Computed values

DFT-r2SCAN run on Zr2GaN (P6_3/mmc) finished: a = 3.264 Å, length of lattice vector c = 13.97 Å
DFT-r2SCAN run on Cu2HgSnS4 (Pmn21), As substituting for S (site 3 of 3), 6.25% As finished: a = 7.897 Å, b = 6.734 Å, length of lattice vector c = 6.470 Å, mean dopant–neighbour distance over the 4 closest atoms = 2.445 Å, relative change in volume per atom = 0.811 %
DFT-r2SCAN run on C15 TaV2 (Fd-3m), Ca substituting for Ta, substitution level 1/8 finished: a = 7.182 Å, mean dopant–neighbour distance over the 16 closest atoms = 3.121 Å, relative change in volume per atom = 3.445 %
DFT-r2SCAN run on V4ZnAlC2 (P-6m2) finished: a = 2.896 Å, length of lattice vector c = 13.04 Å, crystal density = 5.611 g cm⁻³, average nearest-neighbor distance = 2.182 Å, min. internuclear distance = 1.991 Å